Calculated properties

According to r2SCAN+rVV10, ordered Ge$_{0.5}$Si$_{0.5}$C (P$\bar{6}$m2, no. 187) has a calculated bandgap energy of 1.72 eV.
At the HSE06 level, Cu$_2$GeS$_2$Te (Imm2, no. 44) shows a calculated bandgap energy of 1.11 eV.
According to PBEsol, Ca$_4$TeSeF$_4$ (Cmmm, no. 65) (biaxially strained by +1% in the (001) plane) has a V/N of 18.3 Å³ per atom.
According to PET-MAD-S 1.6 (machine-learned potential), Ti2Ru3In (P4/mmm) has a Hill-averaged shear modulus G$_H$ of 90.40 GPa, a VRH Young's modulus of 231.7 GPa, a c$_{11}$ of 379.9 GPa, a c$_{12}$ of 74.92 GPa, a c$_{13}$ of 88.37 GPa and a c$_{33}$ of 329.0 GPa.